When BNb (Fm-3m, No. 225) is calculated with PBEsol, fully quasi-harmonic, the direction-averaged CLTE (PBEsol, full QHA, T = 300 K) is 4.7 ppm/K. In the lab, BNb (δ, CrB type, Cmcm) shows a linear thermal expansion coefficient of 12.9 10⁻⁶/K.